Computed values

When Mg:ZrO2, tetragonal P42/nmc, 3.12% cation-site substitution with 1.56% compensating and 3.12% additional uncompensated O-site vacancies (fully relaxed, single Zr31MgO61 SQS) is calculated with r2SCAN+rVV10 (remark: not checked against measurements), the Hill bulk modulus is 184 GPa and the Hill shear modulus is 65 GPa.
When Pca2₁ Hf0.5Zr0.5O2 with 6.25% Al on cation sites and 3.12% H on anion sites (fully relaxed, single Hf15Zr15Al2O62H2 SQS) is calculated with r2SCAN meta-GGA (remark: not checked against measurements), the Hill bulk modulus is 202 GPa and the Hill shear modulus is 99 GPa.
We ran r2SCAN+rVV10 on t-Hf0.5Zr0.5O2 (P42/nmc) co-doped on the anion sublattice with 3.12% N and 3.12% F (fully relaxed, single Hf16Zr16O60N2F2 SQS) (remark: not checked against measurements; the tetragonal cell is distorted, and is tetragonal only on average) and found that its Hill bulk modulus is 187 GPa and its Hill shear modulus is 69 GPa.
We ran HSE06 hybrid DFT on Pca2₁ HfO2 with Ca on 6.25% and W on 6.25% of the cation sites (fully relaxed, single Hf28Ca2W2O64 SQS) (remark: not checked against measurements) and found that its Hill bulk modulus is 191 GPa and its Hill shear modulus is 106 GPa.
When polar orthorhombic (Pca21) HfO2 with Y on 12.5% of the cation sites and compensating vacancies on 3.12% of the O sites, with the dopants filling adjacent cation planes in turn, normal to the polar phase's b axis (stress-free, Hf28Y4O62 cell) is calculated with r2SCAN meta-GGA (remark: not checked against measurements), the Hill bulk modulus is 203 GPa and the Hill shear modulus is 97 GPa.
When t-phase Hf0.5Zr0.5O2 (space group P42/nmc) with 12.5 cation% Sc and 6.25 cation% W (fully relaxed, single Hf13Zr13Sc4W2O64 SQS) is calculated with r2SCAN+rVV10 (remark: not checked against measurements; the tetragonal cell is distorted, and is tetragonal only on average), the Hill bulk modulus is 155 GPa and the Hill shear modulus is 58 GPa.
We ran r2SCAN meta-GGA on Pca2₁ ZrO2 with 3.12% Al on cation sites and 1.56% H on anion sites (fully relaxed, single Zr31AlO63H SQS) (remark: not checked against measurements) and found that its Hill bulk modulus is 198 GPa and its Hill shear modulus is 102 GPa.
When Pca2₁ HfO2 with Sr on 3.12% and Ta on 6.25% of the cation sites (fully relaxed, single Hf29Ta2SrO64 SQS) is calculated with r2SCAN meta-GGA (remark: not checked against measurements), the Hill bulk modulus is 212 GPa and the Hill shear modulus is 113 GPa.
When Na-doped monoclinic HfO2 (P21/c) with Na on 6.25% of cation sites and charge-compensating vacancies on 4.69% of O sites (fully relaxed, single Hf30Na2O61 SQS) is calculated with r2SCAN+rVV10 (remark: not checked against measurements), the Hill bulk modulus is 197 GPa and the Hill shear modulus is 92 GPa.
We ran r2SCAN meta-GGA on Pca2₁ HfO2 with Mg on 3.12% and Nb on 6.25% of the cation sites (fully relaxed, single Hf29Nb2MgO64 SQS) (remark: not checked against measurements) and found that its Hill bulk modulus is 210 GPa and its Hill shear modulus is 113 GPa.